PbSnSTe [Cm], (010) surface, 10.7 Å film / r2SCAN+rVV10 / theoretical electronic band gap 0.63 eV
Cu4Sr4SOSe2F4 [I4mm, #107] / DSH / theoretical electronic band gap 2.71 eV
Ni3Pt4Ta2, (001) surface slab, ca. 8 Å thick, in the ordered crystal's own setting, outermost Ni sites occupied by Cu / LDA (VWN) / theoretical electronic band gap 0.00 eV
KCaBrI2 [P21/m] / BLYP / theoretical electronic band gap 3.91 eV
Nb2TaSi2 [P4/mbm, #127], (100) surface, 6.7-Å-thick slab / r2SCAN / theoretical electronic band gap 0.00 eV
NiRhNb [Amm2, #38] / mBEEF / theoretical electronic band gap 0.00 eV
LuLa3O6 [Cm, #8] / r2SCAN+D4 / theoretical electronic band gap 4.29 eV
GaIn2Zn2Ge [P1, #1] / PBEsol / theoretical electronic band gap 0.00 eV
GaIn3La4O12 [P-1, #2] / B3PW91 / theoretical electronic band gap 4.78 eV
AlCu3 [Immm, #71] / HSE06 / theoretical electronic band gap 0.00 eV
AuPd4Nb5 [P4/mmm, #123], (110) surface, 3.9-Å-thick slab / HSE06 / theoretical electronic band gap 0.00 eV
Co6TiSi6 [P6/mmm, #191], (10-11) surface, 3.6-Å-thick slab / PBEsol / theoretical electronic band gap 0.00 eV
SrS3 [Aea2] / DSH / theoretical electronic band gap 2.68 eV
SrTlO2Br [P21/m], (010) surface, 4.4 Å film / PBEsol+D3(BJ) / theoretical electronic band gap 2.56 eV
InAl11Sb12 [Cm, #8] / PBEsol / theoretical electronic band gap 0.00 eV
CoFe2Mn [P-6m2, #187] / PBEsol+DMFT / theoretical electronic band gap 0.00 eV
rock-salt GaTe, (001) surface, 8.7-Å-thick slab / HSE06 / theoretical electronic band gap 0.00 eV; vs experiment: bulk GaTe (monoclinic, C2/m): band gap 1.8 eV (direct)
Mg2CaP2O8 [P-3, #147], (10-11) surface, 11.5-Å-thick slab / r2SCAN / theoretical electronic band gap 5.08 eV
ordered Zr0.5Ti0.5Pd [P4/mmm, #123], (110) surface, 8.7-Å-thick slab / HSE06 / theoretical electronic band gap 0.00 eV
Sn4Co [I4_1/acd, #142], (001) surface, 17.3-Å-thick slab / HSE06 / theoretical electronic band gap 0.00 eV
Al2In3AsSb4 [C2, #5], (100) surface, 14.9-Å-thick slab / LDA / theoretical electronic band gap 0.71 eV
RbLuPo2 [R-3m] / HSE06 / theoretical electronic band gap 1.84 eV
Ga3RhCa3Ge2 [P-62m, #189], (10-10) surface, 5.9-Å-thick slab / PBEsol / theoretical electronic band gap 0.00 eV
Ru2Y3Ge4 [C2/m, #12], (010) surface, 6.4-Å-thick slab / HSE06 / theoretical electronic band gap 0.00 eV
ordered Cd0.5Zn0.5O [Pna2_1, #33], (100) surface, 8.8-Å-thick slab / HISS / theoretical electronic band gap 2.62 eV
Au2AgPd5 [Cmmm, #65] / r2SCAN / theoretical electronic band gap 0.00 eV
Bi2AcLi3 [P-3m1, #164] / HSE06 / theoretical electronic band gap 0.54 eV
Cs2CuAuI6 [I4/mmm] / HSE06 / theoretical electronic band gap 1.60 eV
Ti2ZrHfS8 [C2/m, #12], free-standing 2D crystal, thickness 1 layer / TASK / theoretical electronic band gap 1.05 eV
Zr3O, (11-20) film, about 11 Å thick / HISS / theoretical electronic band gap 0.00 eV
MgNi4Ga3 [R-3m] / HSE06 / theoretical electronic band gap 0.00 eV
Sn4CuNiCa2 [Amm2, #38] / HSE06 / theoretical electronic band gap 0.00 eV